First-principles data

1. clean (110) surface of tantalum, surface Ta atom (bonded to 10 Ta, and to B and Cl of the adsorbate; 0.1 Å above the adsorbate-free surface's top heavy atom; Ta-Ta 2.77 to 3.39 Å, Ta-adsorbate B 2.23 Å, Ta-adsorbate Cl 2.54 Å) beside reacted BCl3 (split into BCl (on Ta) and 2 × Cl (on Ta)), adsorbed at an areal density of 0.81/nm²: RPBE ΔSCF on r2SCAN+rVV10 geometries (remark: its lab check passed, but had no case like this; other products may be lower) BE(Ta 4f7/2) relative to the Fermi edge with single-line experimental calibration 21.82 eV, binding energy offset of the tantalum 4f7/2 photoemission peak from the substrate's own peak 0.25 eV
2. bare θ-TaN(0001), ending in Ta, surface Ta atom (bonded to 3 N and H, and to C and Si of the adsorbate; level with the adsorbate-free surface's top heavy atom; one of 2 alike) beside reacted SiMe3Cl (split into C2H6Si (on Ta), CH3 (on Ta) and Cl (on Ta)), adsorbed at an areal density of 1.12/nm²: r2SCAN ΔSCF on r2SCAN+rVV10 geometries (remark: its lab check passed, but had no case like this; the surface is metastable, as it has a lower form; its calibration, in a metal, may not carry over; other products may be lower) BE(Ta 4f7/2) relative to the Fermi edge with single-line experimental calibration 22.73 eV